Calculations on the band of the Si-O stretch of OH bonded to Si (mixed with the bend of OH bonded to Si; motion of the slab's own bonds; the higher in wavenumber of 2 such; 2 modes per cell) at the reacting site after the step O-H* + SiMe3(OMe) → O-SiMe2(OMe)* + CH4 on (101)-oriented alpha-cristobalite SiO2 with 4.9 Q3 Si-OH surface sites per nm² (simulation cell of 1.6 nm²) with rev-vdW-DF2 (remark: such values missed their lab check in r2SCAN+rVV10; the product may have lower forms) yield a harmonic wavenumber (intensity-weighted mean) of 959 cm-1. Calculations on F⁻-induced rupture of the Si–Si bond in the model SiGe cluster SiF3-Si(SiH3)2GeH3 in water (3 additional explicit water molecules, 1 M etchant, associative mechanism) with r2SCAN-D4/SMD//B3LYP-D4 (remark: this method missed its lab check; the vibrations don't confirm a saddle) yield a Gibbs energy of the third transition state relative to the separated reactants (Si-Si breaks, 25 °C) of 10.4 kJ/mol. With RPBE on r2SCAN geometries, we obtain for iron diffusion by exchange with a vacancy in molybdenum monocarbide in P-6m2 (substitutional on the Mo site, paired with V_Mo) a magnetic moment of Fe (at the transition state) of 1.06 μB. With harmonic transition-state theory on optB88-vdW//rev-vdW-DF2, we obtain for the elementary step CH3CH2I* → C2H5* + I* on PF3-covered Ir(111) with 2.9 preadsorbed PF3 per nm² (A = 1.03 nm²) (remark: the same calculation in rev-vdW-DF2 missed its lab check on clean surfaces' barriers) a log10 of the forward rate constant in s⁻¹ (200 °C) of 5.4, a log10 of the forward rate constant in s⁻¹ (300 °C) of 6.7, a log10 of the forward rate constant in s⁻¹ (400 °C) of 7.6 and a log10 of the backward rate constant in s⁻¹ (300 °C, per site at unit coverages) of -2.9. Calculations on Re adatom on a freestanding 2H-WSe2 monolayer with hybrid DFT (HSE06) (remark: the same atoms are lower as another defect; such sites, shapes and spins missed their lab check) yield a net spin moment (charge -1) of 0.0 μB, a distance from the Re atom to its nearest neighbour, W (charge -1) of 2.22 Å and a Bader charge of the Re atom (charge -1) of 0.25 e. With r2SCAN ΔSCF on r2SCAN+rVV10 geometries, we obtain for an N atom (bonded to H and 2 C; donating an H bond to O) of intact adsorbed pyrrole on hydroxylated (-111) surface of monoclinic ZrO2 with 4.5 bridging OH groups per nm² (surface concentration Γ = 0.75 nm⁻²) (remark: not checked against measurements) a core-level N 1s binding-energy shift (relative to N bonded to H and 2 C in gaseous pyrrole) of -1.38 eV, an initial-state part of the N 1s shift (relative to N bonded to H and 2 C in gaseous pyrrole) of 0.08 eV and a final-state (screening) part of the N 1s shift (relative to N bonded to H and 2 C in gaseous pyrrole) of -1.46 eV. Calculations on gaseous HfH (name: hafnium monohydride) with binary-encounter-Bethe (BEB) theory on Hartree-Fock orbitals with an ωB97M-V threshold (remark: not checked against measurements; its ionization threshold is unsure) yield a total electron-impact ionization cross section at 8 eV of 0.629 Å², a total electron-impact ionization cross section at 10 eV of 1.89 Å² and a total electron-impact ionization cross section at 12 eV of 2.97 Å². With r2SCAN on r2SCAN+rVV10 geometries, we obtain for a surface Ga atom (bonded to 4 O, and to O of the adsorbate; 2.2 Å below the adsorbate-free surface's top heavy atom) beside the adsorbed product of the step O-InCl2* + H2O → O-InCl(OH)* + HCl (earlier: InCl3 monomer binds at O-H and loses Cl as HCl) on InGaZnO4 (amorphous, 6.9 surface OH per nm²) (surface concentration Γ = 0.86 nm⁻²) (remark: one small patch, and a learned potential made the glass; the surface is metastable, as it has a lower form; the product may have lower forms) a Bader charge of Ga (ground state) of 1.94 e and a Bader charge of Ga (with the core hole, counting its charge) of 2.33 e. With transition-state theory on PBEsol with r2SCAN+rVV10's prefactor, we obtain for a single Sn adatom at an A step (with a square microfacet) of Os(0001) (remark: the same calculation in r2SCAN+rVV10 missed its lab check on barriers; only a scale, as the barrier is under 3 kT) a rate per path of hopping on the terrace (250 °C) of 1.1e+11 s⁻¹ and a rate per path of hopping on the terrace (400 °C) of 1.9e+11 s⁻¹. Calculations on a Ga atom (neighbours O at 1.84, 1.86 and 1.89 Å; H at 1.52 Å; nearest metal In at 3.05 Å; 1.52 Å from the defect) at an O vacancy with one H 2.2 Å away (charge -1; as H on metal; the missing O was bonded to 2 In and 2 Ga; the metals nearest to the vacant site are In at 1.5 Å, Zn at 1.7 Å, In at 2.3 Å, Ga at 2.8 Å and Ga at 3.7 Å) in amorphous In-Ga-Zn oxide (In:Ga:Zn = 4:2:3) with DFT (r2SCAN) (remark: not checked against measurements; a learned potential made the glass; metals trap two of the electrons, and in HSE06 such forms are almost never as stable as charge +1; without the cell's charged background, about 0.2 eV higher per unit of positive charge; with the core hole its sign may differ) yield an initial-state Ga 1s binding-energy shift (relative to its element's mean in the defect-free film) of 0.07 eV and an initial-state Ga 1s binding-energy shift (relative to the same atom without the defect) of -0.20 eV. With hybrid DFT (HSE06), we obtain for a substitutional magnesium impurity at the indium site next to an indium vacancy in c-indium(III) oxide (at In sites with 6 O neighbors (average 2.18 Å) and 6 O neighbors (average 2.19 Å), spin moment 0 μB in the -2 charge state and 1 μB in the -3 charge state, with the -2 charge state in a metastable structure) (remark: one charge is never the lowest (negative U); a lower electronic state was found; the pair isn't bound at some charges; one vibration describes it poorly; such values missed their lab check) a Huang Rhys factor (charge -2, from the geometry of charge -3) of 44, an effective phonon energy (charge -2, along the -2/-3 configuration coordinate) of 56 meV and an effective phonon energy (charge -3, along the -2/-3 configuration coordinate) of 33 meV. With optB86b-vdW on r2SCAN geometries, we obtain for cobalt diffusion by exchange with a vacancy in hafnium diboride in P6/mmm (substitutional on the Hf site, paired with V_Hf) (remark: the same calculation in r2SCAN missed its lab check; may not be converged with the cell's size; an upper bound) an activation energy of diffusion at a fixed vacancy concentration of 4.58 eV. With PBEsol on HSE06 geometries, we obtain for a substitutional sulfur impurity at the nitrogen site next to a substitutional scandium impurity at the aluminum site in wurtzite aluminum nitride (charge 0, spin 1/2, about Cs symmetry, nucleus: Al with 3 N at 1.85 to 1.87 Å and 1 S at 2.19 Å, 3.8 Å from the atom with the most spin) (remark: the isotropic part lacks core polarization) an isotropic ²⁷Al hyperfine coupling a of 65.7 MHz and an axial ²⁷Al hyperfine coupling b (A∥ = a + 2b) of 2.69 MHz. Calculations on the reaction H* + H* → H2(g) (recombinative desorption) at two top atoms that face each other across a trough (In-H and P-H) on otherwise clean InP(110) surface (surface supercell of 1.47 nm²) with HSE06-D3(BJ)//r2SCAN+rVV10 (remark: r2SCAN+rVV10 missed its lab check on barriers) yield an activation barrier of 0.82 eV and a reverse barrier (from the adsorbed products) of 0.95 eV. With DD-r2SCAN, we obtain for a substitutional niobium impurity at the hafnium site next to a substitutional silicon impurity at the hafnium site in monoclinic hafnia (total magnetic moment 2 μB for q = -1 and 1 μB for q = -2, metastable configuration at q = -1) (remark: may be a broken-symmetry spin state) a transition level above valence band (-1/-2) of 4.80 eV and a transition level below conduction band (-1/-2) of 1.78 eV. Calculations on a substitutional zinc impurity at the niobium site in niobium trialuminide in I4/mmm with PBEsol on r2SCAN geometries (remark: not checked against measurements) yield a solution energy (against bulk Zn and bulk Nb) of 2.88 eV. With hybrid DFT (HSE06), we obtain for a substitutional platinum impurity at the titanium site in rutile titanium dioxide (charge +2, spin 1, about C1 symmetry, nucleus: O with 3 Ti at 1.91 to 2.00 Å, 2.76 Å from the atom with the most spin) a principal ¹⁷O hyperfine value (smallest in size) of -0.14 MHz, a principal ¹⁷O hyperfine value (middle in size) of -1.02 MHz, a principal ¹⁷O hyperfine value (largest in size) of -5.69 MHz and a core-polarization part of the isotropic ¹⁷O hyperfine coupling of 1.65 MHz. Calculations on deligation of acetylacetonate, Al(acac)(CH3)2* → Al(CH3)2* + acac*, on Al-terminated Ni2Al3(10-11) (acac: acetylacetonate) with r2SCAN+rVV10//rev-vdW-DF2 (remark: the same calculation in rev-vdW-DF2 missed its lab check; DFT didn't follow the whole path) yield an activation barrier from the adsorbed reactant of 1.35 eV and an energy of the transition state relative to the gas-phase reactant of -1.60 eV. Calculations on an In atom (bonded to 6 O; 3.39 Å from the defect) at an O vacancy holding one H (charge -1; as H on metal; the missing O was bonded to 4 Ga; nearest metals Ga at 1.4 Å, Ga at 1.8 Å, Ga at 2.3 Å, Ga at 2.5 Å and Ga at 3.3 Å) in amorphous In-Ga mixed oxide with a molar In-to-Ga ratio of 1:5 with LAK on r2SCAN geometries (remark: such values missed their lab check, which had only other elements; a learned potential made the glass; it may ionize in a larger cell; metals trap two of the electrons, and in HSE06 such forms are almost never as stable as charge +1) yield a quadrupole coupling C_Q of ¹¹⁵In of -178 MHz. Calculations on Ga substituted for one N atom 0.8 Å below the N-terminated ε-TaN(10-11) surface (Ga displaced from the lattice site after relaxation) with r2SCAN+rVV10 on rescaled rev-vdW-DF2 geometries (remark: the same calculation in rev-vdW-DF2 missed its lab check on pure metals) yield a substitution energy (Ga taken from gaseous GaH3 minus 3/2 H2, N returned to gaseous NH3 minus 3/2 H2) of -0.18 eV and a segregation energy (from the like site 4.8 Å deep, negative if this site is favored) of -6.00 eV. Calculations on silicon diffusion by exchange with a vacancy in RuTi intermetallic in Pm-3m (substitutional on the Ru site, paired with a Ru vacancy, chemical potentials limited by the elemental phases or spontaneous vacancy formation, competing compounds neglected) with optB86b-vdW on r2SCAN geometries (remark: the same calculation in r2SCAN missed its lab check; a structure wasn't relaxed in its final electronic state; an upper bound; diffusion in real samples may be far faster) yield an activation energy of diffusion with equilibrium vacancies (Ru-rich) of 6.39 eV and an activation energy of diffusion with equilibrium vacancies (Ti-rich) of 4.86 eV. Calculations on Zr substituting for S in free-standing monolayer 2H-MoS2 with rev-vdW-DF2 (remark: a lower bound, as the guest's own compounds aren't counted; not checked against measurements) yield a formation energy when neutral (Mo-rich, with Zr from hcp Zr) of 0.91 eV and a formation energy when neutral (S-rich, with Zr from hcp Zr) of 2.24 eV. With PBEsol ΔSCF on r2SCAN geometries, we obtain for an O atom (bonded to 3 Al at 1.77 to 2.11 Å; 2.1 Å from the defect's centre; 3.4 Å into the amorphous Al2O3 from the electrode's outer plane) at an O vacancy (2.0 Å into the amorphous Al2O3 from the electrode's outer plane) in a stack of a-Al2O3 between two TaN(001) contacts (4.8 extra O/nm²) (remark: atoms' shifts narrowly missed their lab check; one small model of the interface; the stack has a lower, rebuilt form; includes a wider rearrangement of the stack; the shift's zero is unsure by a few tenths of an eV) a core-level O 1s binding-energy shift (relative to the mean line 3 to 5.5 Å from the metal in the amorphous Al2O3 without the defect) of -0.12 eV, an initial-state part of the O 1s shift (relative to the mean line 3 to 5.5 Å from the metal in the amorphous Al2O3 without the defect) of 0.27 eV and a final-state (screening) part of the O 1s shift (relative to the mean line 3 to 5.5 Å from the metal in the amorphous Al2O3 without the defect) of -0.39 eV. Calculations on tetragonal (P4mm) PbTiO3(001) sandwiched between short-circuited Cr(001) electrodes (16 cation planes thick, ending in TiO2 below and PbO above, bcc Cr strained to fit the film, abrupt single-domain model, polarized toward the top interface, planes counted from the interface that the polarization points away from) with r2SCAN+rVV10 (remark: not checked against measurements) yield a mean cation Bader charge in cation plane 7 of 2.29 e, a mean cation Bader charge in cation plane 8 of 1.43 e, a mean cation Bader charge in cation plane 9 of 2.29 e, a mean cation Bader charge in cation plane 10 of 1.43 e, a mean cation Bader charge in cation plane 11 of 2.29 e and a mean cation Bader charge in cation plane 12 of 1.43 e.